Simulation summary

| formula | space group | case | functional | remark | result |
|---|---|---|---|---|---|
| amorphous indium gallium oxide with an atomic In:Ga ratio of 1:5 | - | O atom (neighbours Ga at 1.83 Å (which has 4 O), Ga at 1.87 Å (4 O), Ga at 1.89 Å (4 O)), quenched structure 4, no defects, broadening of 1 eV, energy axis shifted so the ZnO peak matches experiment | r2SCAN with half a core hole | not checked against measurements; a learned potential made the glass | O K-edge XAS peak cross-section (1st of 3 peaks) 1.35 Mb; absolute height of the 2nd of 3 peaks in the oxygen K-edge absorption spectrum 0.94 Mb; O K-edge absorption cross section at the 3rd of 3 peaks 0.53 Mb |
| amorphous multicomponent oxide with In, Ga and Zn cations in a mole ratio of 10:1:1 | - | O atom (bonded to 4 In; 3.28 Å from the defect) at interstitial H (charge -1; as H on metal; nearest metals Ga at 1.6 Å, In at 2.9 Å, In at 3.1 Å, Zn at 3.2 Å and In at 3.3 Å) | r2SCAN | such values missed their lab check; a learned potential made the glass; the structure isn't a minimum in HSE06; usually not the lowest form at this charge | ¹⁷O quadrupolar coupling constant C_Q -2.73 MHz; EFG asymmetry parameter η 0.71 |
| the reaction MoO2Br2* → MoO2Br* + Br* on Si-terminated Mo3Si(110) precovered with 11.8 O per nm² | - | 1.35 nm² cell | r2SCAN+rVV10//rev-vdW-DF2 | the same calculation in rev-vdW-DF2 missed its lab check on clean surfaces' barriers; the surface itself rearranges; the layer rearranges into a higher form than its reference, and a lower one may exist; the layer has a lower arrangement that the search missed; the saddle has no imaginary mode on a rigid slab | barrier height from the adsorbed reactant to the transition state 0.43 eV |
| ethanethiol on the bare InAs(110) surface | - | undissociated, 0.64 molecules/nm² | r2SCAN+rVV10 | - | slab deformation energy 0.09 eV; adsorbate distortion energy 0.02 eV; E_int between the deformed adsorbate and surface -1.09 eV; ΔEc,nl on adsorption (nonlocal dispersion term) -0.25 eV |
| RuSi (ruthenium monosilicide) | #221 | Sn impurity, rich limits from the elemental reference phases or the onset of spontaneous vacancy formation, neglecting secondary compound phases | r2SCAN | this method missed its lab check | Q (V_Si mechanism, equilibrium, Ru-rich, from the most stable site) 2.38 eV; equilibrium Ea for Si-vacancy-assisted diffusion from the ground-state site, Si-rich 2.65 eV |
| hydroxylated α-Al2O3(0001) surface with 15.3 bridging OH groups per nm² | - | band of the twist of CH2 bonded to two C (mixed with the rock of CH3 bonded to C; one mode per cell) at the reacting site after the step O-H* + Ru(EtCp)2 → O-Ru(EtCp)* + EtCpH, cell area 1.4 nm² | r2SCAN+rVV10 | such values missed their lab check in r2SCAN+rVV10; the product may have lower forms | harmonic frequency ω 1276 cm-1; harmonic frequency with H replaced by D 978 cm-1 |
| ZrSi2 | Cmcm | Mg on Zr's site, rich limits set by the pure elements or spontaneous vacancies, ignoring other compounds | RPBE on r2SCAN geometries | not checked against measurements | defect formation energy of dissolved Mg, Zr-rich chemical potentials, bulk Mg reference 2.48 eV; defect formation energy of dissolved Mg, Si-rich chemical potentials, bulk Mg reference 0.82 eV |
| H-Si(100)(2×1) with one Si-H bond on each dimer atom | - | one impact of a neutral 50 eV Ar atom, incident along the normal, aimed at a point 0.1 Å from the middle of the widest gap between the top atoms, on a line that passes 1.91 Å from Si 1.2 Å below the top and 0.15 Å from Si 2.5 Å below the top, slab at 0 K, at maximum force on the projectile | RPBE on r2SCAN geometries | not checked against measurements; one trajectory, not a mean | relative potential energy (reference: substrate at rest, projectile far from the surface) 24.89 eV |
| a single Co adatom on two layers of pseudomorphic Ni on Ru(0001) | - | - | PBEsol | the added element's arrangement is assumed | shortest interatomic distance to Ni at the top of the lowest hopping barrier 2.17 Å; saddle-point height over the outermost atom of the clean surface, lowest-energy hopping path -0.03 Å; Bader charge at the saddle point for the most favorable hop 0.06 e; Hirshfeld spin moment (absolute value) of the diffusing adatom at the top of the lowest hopping barrier 1.84 μ_B |
| gaseous ZnH(SiH3) | - | name: hydrido(silyl)zinc | G0W0@ωB97X-D3(BJ)//ωB97X-D3(BJ) | not checked against measurements | binding energy of occupied level 2, counted from the highest, with levels of like energy grouped 12.2 eV; binding energy of occupied level 3, counted from the highest, with levels of like energy grouped 12.4 eV; binding energy of occupied level 4, counted from the highest, with levels of like energy grouped 17.1 eV; binding energy of occupied level 5, counted from the highest, with levels of like energy grouped 17.3 eV; binding energy of occupied level 6, counted from the highest, with levels of like energy grouped 17.9 eV |
| β-silicon nitride | - | rhodium replacing silicon, charge 0, spin 1/2, about Cs symmetry, nucleus: Rh with 4 N at 1.84 to 2.00 Å, part of the defect and with the most spin | HSE06 | transition-metal guests' couplings missed their lab check; the orbital term is left out, and may be large | rhodium-103 principal hyperfine constant smallest in magnitude 7.73 MHz; principal component of the ¹⁰³Rh A tensor intermediate in absolute value 22.7 MHz; largest-magnitude principal value of the ¹⁰³Rh hyperfine tensor 65.3 MHz; core-polarisation contribution to A_iso(Rh-103) 11.5 MHz |
| substitutional B on the Si site with added H near the Si3N4/Si(001) interface | - | distance from interface 1 into the Si: 9.3 Å | HSE06 | one site in one model | net spin magnetic moment in charge state 0 0.00 μ_B |
| amorphous-phase ZrF4 | - | reaction Zr* + 4 F* + 3 H2(g) → Zr vacancy + ZrH3F(g) + 3 HF(g) at a top Zr atom (originally bonded to 6 F), 1.39 nm² surface cell | RPBE//r2SCAN+rVV10 | r2SCAN+rVV10 missed its lab check on which materials etch; one site of one small amorphous model | energy change of the overall reaction per etched atom 8.02 eV |
| an extra Ir atom in amorphous AlN | - | charge -1, Fermi level at mid-gap, mean over cells' lowest sites | DD-PBE0 on r2SCAN geometries | not checked against measurements; a learned potential made the glass | incorporation energy relative to an isolated Ir atom -4.14 eV |
| Hf(MeCp)2(CH3) adsorbed on Si-terminated HfSi(210) (axes b < c < a) | - | - | RPBE//rev-vdW-DF2 | the same calculation in rev-vdW-DF2 missed its lab check | E_form (ref. Hf(s), CH4(g), H2(g)) 13.87 eV |
| Si-substituted cubic BN (F-43m) ([Si] = 1.3×10²¹ cm⁻³, 1.56% of B sites) | - | neutral dopants in a periodic supercell, undoped r2SCAN lattice parameters, without SOC | TASK on r2SCAN geometries | not checked against measurements | rigid-band Fermi level above the CBM of the pristine host at the same electron density 0.508 eV; DOS at the Fermi level in the rigid-band approximation (undoped host, same electron density) 4.1e+21 per eV per cm³ |